Computed values

* K2NiF4-type Ca2SiO4 (space group I4/mmm), +3% biaxial strain in the (100) plane: HSE06 hybrid DFT theoretical band-gap energy 6.05 eV
* Al3 Ir2 Ni1 Ti3 (space group P-62m), +1.5% equibiaxial strain in (0001): r2SCAN meta-GGA frequency of the lowest Γ-point optical mode (negative values denote imaginary frequencies) 95.70 1/cm